DFT results

r²SCAN predicts that a Zn atom (bonded to 5 O; 3.61 Å from the defect) at an O vacancy (charge 0; the missing O was bonded to 3 In and 1 Zn; nearest metals In at 1.5 Å, In at 2.0 Å, In at 2.4 Å, Zn at 2.5 Å and Zn at 3.1 Å) in InGaZnO$_{4}$ (amorphous) (remark: not checked against measurements; a learned potential made the glass; with the core hole its sign may differ) has a Zn 1s BE shift (initial state only) vs. mean Zn BE of the defect-free film of 0.24 eV and a defect-induced initial-state shift in the Zn 1s binding energy of the same atom of 0.07 eV.
HSE06 + Boltzmann transport with a constant mean free path predicts that Ca1 Ge1 H1 Ni1 (space group P4/nmm, no. 129) (r2SCAN-relaxed structure) (remark: the same calculation in r2SCAN missed its lab check; so anisotropic that a polycrystal's value can lie far from the mean) has a low-field ordinary Hall constant at 295 K for a field applied along the a direction (positive if hole-like) of 5.84 ×10⁻¹⁰ m³/C, a low-field ordinary R$_{H}$ (295 K, H ∥ c) of -0.835 ×10⁻¹⁰ m³/C and a directionally averaged low-field Hall coefficient R$_{0}$ at T = 295 K of 3.62 ×10⁻¹⁰ m³/C.
transition-state theory on HSE06-D3(BJ)//r²SCAN+rVV10 predicts that the reaction O-H* + TiI4 → O-TiI3* + HI (first ligand exchange) on low-cristobalite SiO$_{2}$(101) carrying 4.9 single (Q³) SiOH groups per 100 Å² (1.63 nm² supercell) (remark: r2SCAN+rVV10 missed its lab check on barriers) has a log10(k/s⁻¹) from the adsorbed state at 300 °C of 7.0 and a log10(k/s⁻¹) from the adsorbed state at 400 °C of 7.8.
HSE06 predicts that hydrogen at an interstitial site in cubic Sc$_{2}$O$_{3}$ (ground-state structure at each charge state q) (remark: not checked against measurements) has a charge-state transition level (+/-) referenced to the VBM of 3.79 eV, a d(E$_{T}$ − E$_{V}$)/dp, +1/-1 level of 4 meV/GPa and a shift per unit pressure of the (+1/-1) trap depth measured from the conduction band edge, E$_{C}$ − E$_{T}$ of 5 meV/GPa.